1. Ba2IrO4 (P2/m): PBEsol bulk modulus 80 GPa
2. AsTeU (P4/nmm, #129): PBEsol bulk modulus 84 GPa
3. B4InN5 (I-4, #82): GFN1-xTB (tight binding) bulk modulus 270 GPa
4. cubic perovskite BaO3Ru, under 12 GPa: PET-OMat-S (machine-learned potential) bulk modulus 197 GPa
5. Cr3Ta4 (I4/mmm, #139): PET-OMat-S (machine-learned potential) bulk modulus 210 GPa
6. GeSU (P4/nmm, #129): MACE-MPA-0 (machine-learned potential) bulk modulus 86 GPa
7. Ba2Cu2Cd2Te5 (P1), P1 order with 59% unlike pairs: SevenNet-l3i5 (machine-learned potential) bulk modulus 30 GPa
8. AgAlScSn (Pmmm, #47): HSE12s bulk modulus 82 GPa
9. Br6CrCs2In (Fm-3m, #225): PET-OMat-S (machine-learned potential) (remark: not the ground state) bulk modulus 16 GPa
10. ordered Sn0.25Ge0.5Si0.25O2 (P-4, #81): MACE-MPA-0 (machine-learned potential) bulk modulus 28 GPa
11. Ga4PAsSb2 (Amm2): PBEsol bulk modulus 61 GPa
12. FeTa3 (Pm-3n, #223): PBEsol bulk modulus 233 GPa
13. AgAuK2S2 (P-6m2, #187): MACE-MPA-0 (machine-learned potential) (remark: doubtful: the cell is unstable against strain in DFT) bulk modulus 34 GPa
14. As2CdGaPd10 (Pmmm, #47): PET-OMAD-S (machine-learned potential) bulk modulus 164 GPa
15. ordered YTe0.5S0.5 (P63/mmc, #194): LDA bulk modulus 91 GPa
16. rocksalt AsIn (Fm-3m, #225), cell parameters taken from InP: r²SCAN bulk modulus 115 GPa; vs measured: AsIn (6-coordinate, Fm-3m): bulk modulus = 40.6 GPa (high-pressure phase)
17. AsGa2InP2 (Pmm2, #25): PET-MAD-S 1.6 (machine-learned potential) bulk modulus 68 GPa
18. BiOF (R-3m), on the lattice of HoOF: HSE06 bulk modulus 220 GPa
19. C4H5NO4Se (P-1, #2): MACE-MPA-0+D3(BJ) (machine-learned potential) bulk modulus 15 GPa
20. MgAg6Al (P4/mmm): r²SCAN bulk modulus 100 GPa
21. Nb2MoAu2 (I4/mmm): HSE06 bulk modulus 211 GPa
22. Rh5Ta (Cmmm, #65): PBEsol bulk modulus 287 GPa
23. Nb3GaC2 (P63/mmc): PBEsol bulk modulus 221 GPa
24. Mg2Gd3Cd (Cmmm): PET-OMat-S (machine-learned potential) bulk modulus 40 GPa